First-principles data

According to r²SCAN, MgAlGaO4 (space group Imma) (remark: without LO-TO splitting) has a maximum zone-center phonon frequency (no LO-TO splitting) of 759 cm-1.
At the r²SCAN level, ScLiK<sub>2</sub>I<sub>2</sub>Br<sub>4</sub> (space group I4/m, no. 87) (remark: without LO-TO splitting) shows a maximum zone-center phonon frequency (no LO-TO splitting) of 255 cm-1.
At the r²SCAN level, Mn<sub>2</sub>Sr<sub>2</sub>OTe<sub>2</sub>F<sub>2</sub> (space group I4/mmm, no. 139) (on the lattice of Sr2Mn2OSe2F2) (remark: without LO-TO splitting) shows a maximum zone-center phonon frequency (no LO-TO splitting) of 414 cm-1.
At the GGA-PBEsol level, Au<sub>4</sub>BP (space group P4/mmm, no. 123) (remark: without LO-TO splitting) shows a maximum zone-center phonon frequency (no LO-TO splitting) of 261 cm-1.
According to r²SCAN, Y<sub>2</sub>S<sub>2</sub>Te (space group P-3m1, no. 164) (remark: without LO-TO splitting) has a maximum zone-center phonon frequency (no LO-TO splitting) of 288 cm-1.
At the GGA-PBEsol level, Zn<sub>3</sub>S<sub>2</sub>Te (space group P3m1, no. 156) (remark: without LO-TO splitting) shows a maximum zone-center phonon frequency (no LO-TO splitting) of 330 cm-1.
At the r²SCAN level, the Ca-Zn compound Ca<sub>4</sub>Zn (space group I4/m, no. 87) (on the lattice of Sr4Zn) (remark: without LO-TO splitting) shows a maximum zone-center phonon frequency (no LO-TO splitting) of 120 cm-1.
According to HSE, ScHf2N3 (space group P-3m1) (remark: without LO-TO splitting) has a maximum zone-center phonon frequency (no LO-TO splitting) of 544 cm-1.